Calculated properties

According to PBEsol on HSE06 geometries, a nearest-neighbor Mg_Ga–Cd_Ga pair in wurtzite GaN (charge 0, spin 1, about Cs symmetry, nucleus: Ga with 4 N at 1.92 to 1.94 Å, 1.92 Å from the atom with the most spin, mean of 2 alike) has a ⁶⁹Ga quadrupole coupling constant of 6.73 MHz and a ∫(ρ↑ − ρ↓) dV over the atom's Voronoi cell of 0.000 electrons.